{"compound": "Sr3PdGa3", "space_group": "P-1", "method": "GAM", "electronic DOS in a window of about ±0.4 eV centered on the Fermi energy [states/eV per atom]": 0.753}
{"compound": "Zr₅Ru", "space_group": "P4/mmm, #123", "system": "neutral V_Zr center (site 2 of 3), 24-atom cell", "method": "GGA-PBEsol", "electronic DOS in a window of about ±0.4 eV centered on the Fermi energy [states/eV per atom]": 1.164}
{"compound": "Ca₂Zn₄InGa₃", "space_group": "P-4m2, #115", "method": "HISS", "electronic DOS in a window of about ±0.4 eV centered on the Fermi energy [states/eV per atom]": 0.264}
{"compound": "Ti2B3", "space_group": "C2/c", "method": "r2SCAN+D3(BJ)-ATM", "electronic DOS in a window of about ±0.4 eV centered on the Fermi energy [states/eV per atom]": 0.315}
{"compound": "CoNi₅Ge₂", "space_group": "Pbam, #55", "system": "Zn_Ge center, 1 in 8", "method": "HSE06 hybrid DFT", "electronic DOS in a window of about ±0.4 eV centered on the Fermi energy [states/eV per atom]": 0.235, "spin polarisation near the Fermi level [%]": 29.01, "total magnetic moment per cell [μ_B]": 13.98, "largest local magnetic moment (spin contribution) [μ_B]": 1.895}
{"compound": "Ga₄NPAs₂", "space_group": "Pmm2, #25", "system": "S_P center, 1 in 4", "method": "HSE06 hybrid DFT", "electronic DOS in a window of about ±0.4 eV centered on the Fermi energy [states/eV per atom]": 0.081}
{"compound": "YGa₆", "space_group": "P4/nbm, #125", "system": "neutral Gaᵢ center, 28-atom cell", "method": "vdW-DF3-opt1", "electronic DOS in a window of about ±0.4 eV centered on the Fermi energy [states/eV per atom]": 0.259}
{"compound": "Sc₂Pd₅Al", "space_group": "Pbam, #55", "method": "r2SCAN meta-GGA", "electronic DOS in a window of about ±0.4 eV centered on the Fermi energy [states/eV per atom]": 0.507}
{"compound": "MnAl₁₂", "space_group": "Im-3, #204", "system": "Pb_Al center, 1 in 24", "method": "DFT-LDA", "electronic DOS in a window of about ±0.4 eV centered on the Fermi energy [states/eV per atom]": 0.327}
{"compound": "B2 ScPd", "method": "HSE06 hybrid DFT", "electronic DOS in a window of about ±0.4 eV centered on the Fermi energy [states/eV per atom]": 0.501}
{"compound": "Mg₅In₄Ga", "space_group": "P4/mmm, #123", "system": "neutral V_Ga center, 40-atom cell", "method": "r2SCAN meta-GGA", "electronic DOS in a window of about ±0.4 eV centered on the Fermi energy [states/eV per atom]": 0.382}
{"compound": "Pt₇Cu", "space_group": "Fm-3m, #225", "method": "r2SCAN meta-GGA", "electronic DOS in a window of about ±0.4 eV centered on the Fermi energy [states/eV per atom]": 1.129}
{"compound": "Au3Ag2", "space_group": "I4/mmm", "system": "neutral Ag-on-Au antisite (next to 8 Ag and 4 Au), 25-atom cell", "method": "HSE06 hybrid DFT", "electronic DOS in a window of about ±0.4 eV centered on the Fermi energy [states/eV per atom]": 0.214}
{"compound": "Sr₂PtAuN", "space_group": "P4/mmm, #123", "system": "neutral Au_Sr center, 30-atom cell", "method": "r2SCAN meta-GGA", "electronic DOS in a window of about ±0.4 eV centered on the Fermi energy [states/eV per atom]": 0.387}
{"compound": "InGa₂AlAs₄", "space_group": "C2/m, #12", "system": "neutral As_Ga center, 32-atom cell", "method": "r2SCAN meta-GGA", "electronic DOS in a window of about ±0.4 eV centered on the Fermi energy [states/eV per atom]": 0.321}
{"compound": "CuMn4GaSe8", "space_group": "I-4m2", "method": "r2SCAN meta-GGA", "electronic DOS in a window of about ±0.4 eV centered on the Fermi energy [states/eV per atom]": 0.359, "spin polarisation near the Fermi level [%]": 93.56, "largest local magnetic moment (spin contribution) [μ_B]": 4.085}
{"compound": "RuIn₂BiO₈", "space_group": "Cmmm, #65", "system": "neutral V_O center (next to 1 Bi, 1 In and 1 Ru), 24-atom cell", "method": "HSE06 hybrid DFT", "electronic DOS in a window of about ±0.4 eV centered on the Fermi energy [states/eV per atom]": 0.080, "spin polarisation near the Fermi level [%]": 76.64}
{"compound": "Fe₅Co₃B₄", "space_group": "Cm, #8", "method": "GGA-PBEsol", "electronic DOS in a window of about ±0.4 eV centered on the Fermi energy [states/eV per atom]": 0.838, "spin polarisation near the Fermi level [%]": -22.16, "largest local magnetic moment (spin contribution) [μ_B]": 1.985}
{"compound": "In₆N₂P₃Sb", "space_group": "Pm, #6", "system": "Te_P center (site 2 of 3), 1 in 6", "method": "HISS", "electronic DOS in a window of about ±0.4 eV centered on the Fermi energy [states/eV per atom]": 0.107}
{"compound": "YScSe2", "space_group": "P4/mmm", "system": "P substituting for Se (next to 2 Sc and 4 Y), 1 in 16", "method": "SOGGA", "electronic DOS in a window of about ±0.4 eV centered on the Fermi energy [states/eV per atom]": 0.555}
{"compound": "Mn5Si3-type Zr5Si3", "space_group": "P63/mcm", "system": "Cr substituting for Zr (8-fold site), 5% Cr", "method": "DFT-LDA", "electronic DOS in a window of about ±0.4 eV centered on the Fermi energy [states/eV per atom]": 0.587}
{"compound": "ScFe₄Ga", "space_group": "F-43m, #216", "system": "W_Sc center, 1 in 4", "method": "HSE06 hybrid DFT", "electronic DOS in a window of about ±0.4 eV centered on the Fermi energy [states/eV per atom]": 0.453, "spin polarisation near the Fermi level [%]": -24.40, "total magnetic moment per cell [μ_B]": 40.24, "largest local magnetic moment (spin contribution) [μ_B]": 2.946}
{"compound": "RuSn₂", "space_group": "I4/mcm, #140", "method": "HSEsol+SOC", "electronic DOS in a window of about ±0.4 eV centered on the Fermi energy [states/eV per atom]": 0.459}
{"compound": "TiNb3C2As2", "space_group": "P3m1", "method": "r2SCAN+rVV10", "electronic DOS in a window of about ±0.4 eV centered on the Fermi energy [states/eV per atom]": 0.294}
{"compound": "Pd₂Ni₁₂Ge₇", "space_group": "P-6, #174", "system": "neutral Ni_Ge center (site 1 of 3), 42-atom cell", "method": "r2SCAN meta-GGA", "electronic DOS in a window of about ±0.4 eV centered on the Fermi energy [states/eV per atom]": 0.530, "spin polarisation near the Fermi level [%]": -17.07, "total magnetic moment per cell [μ_B]": 2.459, "largest local magnetic moment (spin contribution) [μ_B]": 0.981}
{"compound": "orthorhombic ruthenium diboride", "system": "C_B center, 1 in 16", "method": "HSE06 hybrid DFT", "electronic DOS in a window of about ±0.4 eV centered on the Fermi energy [states/eV per atom]": 0.178}
{"compound": "Ag₁₀In₃SnSb₂", "space_group": "Pm, #6", "system": "neutral Oᵢ center, 32-atom cell", "method": "r2SCAN meta-GGA", "electronic DOS in a window of about ±0.4 eV centered on the Fermi energy [states/eV per atom]": 0.285}
{"compound": "Hf₄NbC₂N₃", "space_group": "I4mm, #107", "system": "neutral V_Nb center, 50-atom cell", "method": "GGA-PBEsol", "electronic DOS in a window of about ±0.4 eV centered on the Fermi energy [states/eV per atom]": 0.251}
{"compound": "Au₇Ag₂In₂", "space_group": "C2/m, #12", "method": "GGA-PBEsol", "electronic DOS in a window of about ±0.4 eV centered on the Fermi energy [states/eV per atom]": 0.301}
{"compound": "RhCoAl₂", "space_group": "P4/mmm, #123", "method": "vdW-DF-cx", "electronic DOS in a window of about ±0.4 eV centered on the Fermi energy [states/eV per atom]": 0.404, "spin polarisation near the Fermi level [%]": 1.46, "largest local magnetic moment (spin contribution) [μ_B]": 0.060}
{"compound": "TiWRu3Co3", "space_group": "P-4m2", "system": "neutral Co-on-Ru antisite (next to 6 Co, 2 Ru, 2 Ti and 2 W), 32-atom cell", "method": "HSEsol", "electronic DOS in a window of about ±0.4 eV centered on the Fermi energy [states/eV per atom]": 0.642}
{"compound": "WPtAl", "space_group": "I-4m2, #119", "method": "mBEEF", "electronic DOS in a window of about ±0.4 eV centered on the Fermi energy [states/eV per atom]": 0.473}